Simulation summary

formula & system & method & nearest-neighbor Co-O distance (charge state +5) [Å] & magnitude of the Co displacement from its lattice site for defect charge +5 [Å] & nearest-neighbor Co-O distance (charge state +4) [Å] & magnitude of the Co displacement from its lattice site for defect charge +4 [Å] & nearest-neighbor Co-O distance (charge state +3) [Å] & magnitude of the Co displacement from its lattice site for defect charge +3 [Å] \\
\hline
ferroelectric LiTaO3 & Co_Li center & DFT (r2SCAN) & 1.81 & 0.29 & 1.78 & 0.29 & 1.86 & 0.30 \\